Computed values

interstitial O at the asymmetric 35.4° grain boundary (1 -4 1)/(-11 -4 5) (Σ27) in fcc Cu, site ranked 48 of 91 from the most stable by a learned potential, 1.23 solute atoms per nm² by r2SCAN meta-GGA (remark: not checked against measurements) => segregation energy from its most stable site in bulk Cu (negative if bound) -0.80 eV